First-principles data

[r2SCAN+rVV10] Ag2RbBr6 (C2/m, monoclinic): visible light transmittance of a 10 nm film = 77 %, spectral extent of optical hyperbolicity = 1.02 eV, mean imaginary dielectric constant ε₂ due to interband transitions at wavelengths of 800 to 2500 nm = 1.4